Calculated properties

RPBE run on NiSi [Pnma], Cl on Si's site near Si on Ni's site (remark: not checked against measurements) finished: formation energy relative to that of off-center Cl on Ni's site = -0.18 eV